Calculated properties

A cesium-on-barium substitution (CsBa) (8-fold site) in tetragonal Ba3SiO5 (tribarium silicate) in I4/mcm (1 of 12 replaced) was studied in HSE06, where its theoretical widest band gap in the vicinity of the Fermi level equals 3.994 eV, its theoretical energy gap between occupied and unoccupied states equals 0.122 eV, its net magnetic moment of the simulation cell (spin only) equals 1 μ_B and its largest local magnetic moment (spin contribution) equals 0.395 μ_B.

Within PBEsol, the (100) surface of tetragonal TmNi2P2 in I4/mmm (thickness t = 3.8 Å) is found to have a theoretical energy gap of 0.0 eV.